DFT results

Formula  Case  Method  Remark  Optical dielectric constant ε_opt (E ∥ a)  Electronic dielectric constant ε_∞ along b  High-frequency relative permittivity parallel to the c axis
rutile TiO2 supercell (8 formula units) containing 1 oxygen vacancy and 2 La substituting for Ti  lowest-energy config. found, fully strained (101) epi film on SnO2, SG P1, ideal rutile a, b, c axes  PBEsol on r2SCAN+rVV10 geometries  this method missed its lab check; the rutile cell is probably only metastable; the rutile cell is partly reconstructed; for one orientation of the dopants  5.14  5.03  5.49
perovskite phase of PbTiO3  film orientation (001), biaxial strain -1%, space group Cm (No. 8), pseudocubic frame with a ≤ b  PBEsol  the same calculation in PBEsol on the r2SCAN+rVV10 structure missed its lab check; functionals give different space groups  7.55  7.55  7.49
perovskite phase of BaSnO3  (110) film at -2% biaxial strain, space group Imma, pseudocubic axes a ≤ b  LDA  the same calculation in PBEsol on the r2SCAN+rVV10 structure missed its lab check; functionals give different space groups  4.73  4.73  4.68
rutile TiO2 supercell (8 formula units) containing 1 oxygen vacancy and 2 Y substituting for Ti  -2% biaxially strained (110) film, most favorable arrangement found, P1 structure, a ≤ b in the ideal rutile setting  LDA  the same calculation in PBEsol on the r2SCAN+rVV10 structure missed its lab check; for one orientation of the dopants  5.30  5.35  5.92
anatase TiO2 with 6 Zr for Ti in 8 formula units  one quasi-random cell, stress-free, space group P-1, the ideal anatase cell's axes a ≤ b  LDA  the same calculation in PBEsol on the r2SCAN+rVV10 structure missed its lab check  5.05  5.08  4.72
RP-structured Ba2HfO4  (001)-oriented film under 0% biaxial strain, space group I4/mmm, axes of the ideal Ruddlesden-Popper cell with a ≤ b  LDA  the same calculation in PBEsol on the r2SCAN+rVV10 structure missed its lab check  4.42  4.42  4.56
NaCl-type MgO–BeO superlattice with (001) orientation  4 and 2 cation planes in turn, stress-free, space group Pmn21, pseudocubic axes a ≤ b  PBEsol on r2SCAN+rVV10 geometries  this method missed its lab check; the rock-salt cell is probably only metastable  3.22  3.22  3.24
anatase TiO2 with 2 Sc for Ti and 1 O vacancy in 16 formula units  lowest arrangement found, stress-free, space group Pm, the ideal anatase cell's axes a ≤ b  LDA  the same calculation in PBEsol on the r2SCAN+rVV10 structure missed its lab check  6.38  6.09  5.79
8-formula-unit CaTiO3 perovskite supercell with 7 Zr substituted for Ti  one quasi-random supercell, stress: none, space group: P-1, pseudocubic axes: a ≤ b ≤ c  PBEsol on r2SCAN+rVV10 geometries  this method missed its lab check  4.80  4.87  4.89
anatase polymorph of TiO2 doped substitutionally with 2 Al (for Ti) and interstitially with 2 Li per 8 formula units  most stable of the configurations tested, unstressed P-4m2 structure, axes as in ideal anatase with a ≤ b  LDA  the same calculation in PBEsol on the r2SCAN+rVV10 structure missed its lab check  6.10  6.10  5.21
perovskite phase of CaHfO3  (001)-oriented film under -1% biaxial strain, space group P21/m, pseudocubic setting with a ≤ b  PBEsol  the same calculation in PBEsol on the r2SCAN+rVV10 structure missed its lab check  4.46  4.39  4.48
rutile-structured TiO2 with Ti-site co-substitution of 1 Nd and 1 Ta per 8-f.u. supercell  lowest-energy configuration in the search, zero-stress geometry, symmetry P1, a ≤ b along the parent rutile axes  PBEsol  the same calculation in PBEsol on the r2SCAN+rVV10 structure missed its lab check; functionals give different forms of the rutile cell  5.31  5.40  6.49
rutile TiO2 supercell (8 formula units) containing 1 oxygen vacancy and 2 Y substituting for Ti  (110) film commensurately strained to a MoO2 substrate, minimum-energy configuration among those examined, P1, ideal rutile axes ordered a ≤ b  PBEsol on r2SCAN+rVV10 geometries  this method missed its lab check; the rutile cell is partly reconstructed; functionals give different space groups; for one orientation of the dopants  4.90  5.03  5.59
rutile TiO2 with 2 Ti replaced by Ga and 2 O by Cl in a supercell of 8 formula units  lowest-energy arrangement identified, zero stress, space group Cm (No. 8), axes of the ideal rutile cell with a ≤ b  PBEsol  the same calculation in PBEsol on the r2SCAN+rVV10 structure missed its lab check  5.46  5.46  6.58
RP-structured Sr4Ti3O10  (001) film at +1% biaxial strain, space group Cmce, the ideal Ruddlesden-Popper cell's axes a ≤ b  LDA  the same calculation in PBEsol on the r2SCAN+rVV10 structure missed its lab check; one mode may be slightly unstable  5.74  5.74  5.55
rutile TiO2 supercell (16 formula units) containing 1 oxygen vacancy and 2 Al substituting for Ti  epitaxial (101) film at a biaxial strain of -1%, most stable of the arrangements tested, P1 structure, in the ideal rutile frame  LDA  the same calculation in PBEsol on the r2SCAN+rVV10 structure missed its lab check; the rutile cell can't hold a distortion that may lower it; for one orientation of the dopants  6.34  6.31  7.70
anatase TiO2 supercell of 8 formula units with 1 Ti replaced by Ca and 1 O vacancy  configuration: lowest energy found, stress: zero, space group: Cm, axes: ideal anatase with a ≤ b  PBEsol on r2SCAN+rVV10 geometries  this method missed its lab check; the anatase cell is probably only metastable  6.01  5.32  5.55
8-formula-unit CaTiO3 perovskite supercell with 1 Ge substituted for Ti  fully relaxed, P-1, pseudocubic setting, a ≤ b ≤ c  LDA  the same calculation in PBEsol on the r2SCAN+rVV10 structure missed its lab check  6.00  6.04  6.03
anatase TiO2 with 1 Zr for Ti in 8 formula units  (101) film at 0% biaxial strain, space group P-42m, the ideal anatase cell's axes  PBEsol on r2SCAN+rVV10 geometries  this method missed its lab check  6.56  6.56  5.95
TiO2 in the rutile structure with Zr occupying 1 of the Ti sites in 8 formula units  (101) epilayer on IrO2 with no strain relaxation, P-1 structure, axes of the rutile prototype  LDA  the same calculation in PBEsol on the r2SCAN+rVV10 structure missed its lab check; for one orientation of the dopants; its symmetry isn't settled  7.25  6.96  8.23
rutile TiO2  epitaxial (001) film, 50% of the misfit to SnO2 accommodated elastically, space group I-4, undistorted rutile axes with a ≤ b  PBEsol on r2SCAN+rVV10 geometries  this method missed its lab check; its symmetry isn't settled  6.94  6.94  8.70
8-formula-unit SrHfO3 perovskite supercell with 4 Ba substituted for Sr  single SQS, fully relaxed, space group Pmm2, pseudocubic a ≤ b ≤ c  LDA  the same calculation in PBEsol on the r2SCAN+rVV10 structure missed its lab check  4.59  4.59  4.67
anatase polymorph of TiO2 doped substitutionally with 1 Ga (for Ti) and interstitially with 1 H per 16 formula units  space group P1, fully optimized lattice, most stable atomic arrangement found, axes referred to ideal anatase with a ≤ b  PBEsol  the same calculation in PBEsol on the r2SCAN+rVV10 structure missed its lab check  6.64  6.52  6.02
rutile-structured TiO2 with Ti-site co-substitution of 1 Al and 1 Ta per 8-f.u. supercell  lowest-energy configuration found, (001) film under -2% biaxial strain, space group Cm, ideal rutile axes with a ≤ b  PBEsol  the same calculation in PBEsol on the r2SCAN+rVV10 structure missed its lab check  6.63  6.63  7.47